Within SevenNet-l3i5 (machine-learned potential), TiMn2Co6As6 (R-3) is found to have an E_f of -0.2 eV per atom.
Within PET-MAD-S 1.6 (machine-learned potential), Y3SnGe3 (Cmcm) is found to have an E_f of -0.9 eV per atom.
Within TM, monoclinic Hf2TaSe3Te3 (Cm) (remark: doubtful: it includes the strain energy of another functional's geometry) is found to have an E_f of -0.9 eV per atom.
Within HSE06, orthorhombic LiBi3O4At2 (Amm2) is found to have an E_f of -1.2 eV per atom.
cubic SrRhAs (P213) was studied in HSE06 (remark: doubtful: it includes the strain energy of another functional's geometry), where its E_f equals -1.0 eV per atom.
monoclinic Sr3Au2In7 (C2/m) was studied in PBEsol, where its E_f equals -0.4 eV per atom.
tetragonal MnRu5Al4 (P4/mmm) was studied in LDA (remark: doubtful: it includes the strain energy of another functional's geometry), where its E_f equals -0.5 eV per atom.
Within PET-OMAD-S (machine-learned potential), tetragonal LaAuAl3Ga3 (P4mm) is found to have an E_f of -0.4 eV per atom.
Within r²SCAN, monoclinic Sr2Ga2Al (C2/m) is found to have an E_f of -0.5 eV per atom.
cubic MgAg2Zn (Fm-3m) was studied in BLYP (remark: doubtful: it includes the strain energy of another functional's geometry), where its E_f equals -0.1 eV per atom.
Within MACE-MPA-0 (machine-learned potential), monoclinic NbCo2Te3 (P21/m) (remark: doubtful: it includes the strain energy of another functional's geometry) is found to have an E_f of -0.3 eV per atom.
monoclinic gallium(II) sulfide (C2/m) was studied in r2SCAN+D3(BJ), where its E_f equals -0.8 eV per atom. Measurements on GaS (P63/mmc) find a formation enthalpy of -46.4 kcal/mol (298 K, combustion calorimetry).
Within LDA, orthorhombic Al3PAs2 (Cmc21) (remark: doubtful: it includes the strain energy of another functional's geometry) is found to have an E_f of -0.5 eV per atom.
Within r²SCAN, fergusonite YNbO4 (C2/c) is found to have an E_f of -3.5 eV per atom.
Y3AuAl3Ge2 (P-62m) was studied in PET-MAD-S 1.6 (machine-learned potential), where its E_f equals -0.8 eV per atom.
Within PET-OMAD-S (machine-learned potential), tetragonal MgTl2SiTe4 (I-42m) is found to have an E_f of -0.4 eV per atom.
D022 MoNi3 was studied in r²SCAN, where its E_f equals 0.0 eV per atom.
orthorhombic SrPb3Cu2O4F4 (Amm2) was studied in PBEsol, where its E_f equals -1.7 eV per atom.
Within r²SCAN, BaRh2Ge2 (I4/mmm) is found to have an E_f of -0.8 eV per atom.
Within LDA, monoclinic Zr6AlGa2N3 (C2/m) (remark: doubtful: it includes the strain energy of another functional's geometry) is found to have an E_f of -1.3 eV per atom.
Within r2SCAN+D3(BJ)-ATM, hexagonal ScAg3Zn2 (P63/mmc) is found to have an E_f of -0.2 eV per atom.
hexagonal TiZn3 (P63/mmc) was studied in HSE06 (remark: doubtful: it includes the strain energy of another functional's geometry), where its E_f equals -0.2 eV per atom.
Within rev-vdW-DF2, trigonal SrRh2O6 (P-31m) (remark: doubtful: it includes the strain energy of another functional's geometry) is found to have an E_f of -1.4 eV per atom.
Within MS1, monoclinic RbNaZnS2 (C2/c) (remark: doubtful: it includes the strain energy of another functional's geometry) is found to have an E_f of -1.1 eV per atom.